Formula & Symmetry & Case & Theory & Result \\
\hline
KPdVF6 & R3 & - & r²SCAN+U & cell volume per atom 15.1 Å³ per atom \\
Al$_3$HTe$_4$ & C2 & spin-paired calculation & DFT-HSE06 & formation energy -0.35 eV atom⁻¹ \\
Cr$_2$Ti & P6/mmm & spin-paired calculation & DFT-r2SCAN & formation energy 0.54 eV atom⁻¹ \\
SnNa$_2$Se$_3$ & Cc & - & DFT-HSE06 & theoretical energy band gap 2.13 eV \\
Li2ZnS2 & P-4m2 & - & r²SCAN+rVV10 & formation energy -1.18 eV atom⁻¹ \\
RhCu$_3$La$_4$O$_{12}$ & P$\bar{1}$ & - & DFT-r2SCAN & cell volume per atom 11.9 Å³ per atom \\
BeZnF$_4$ & I4$_1$/a & - & r²SCAN+rVV10 & net magnetic moment μ 0.00 μB/atom \\
NiAgCsF$_6$ & F222 & - & r²SCAN+U & cell volume per atom 16.8 Å³ per atom \\